When the etch reaction AlF3(s) + CH3SH(g) → AlF2(SCH3)(g) + HF(g) of bulk crystalline AlF₃ (R-3c) is calculated with r2SCAN+rVV10, the overall reaction energy per atom removed is 4.15 eV.